Computed values

ZnS (wurtzite, P6_3mc) (stress-free, uniform polarization reversal through the layered hexagonal structure) was studied in HSE06 on r2SCAN+rVV10 geometries (remark: not checked against measurements), where its activation barrier for ferroelectric switching equals 335.1 meV per formula unit.
polar Pca2₁ ZrO2 with cation-site fractions of 6.25% Ca and 6.25% W (no applied stress, one quasirandom Zr28Ca2W2O64 supercell, lowest-energy route found for polarity inversion of 32 f.u., path unconstrained) was studied in r²SCAN (remark: not checked against measurements), where its activation barrier for ferroelectric switching equals 7.7 meV per formula unit.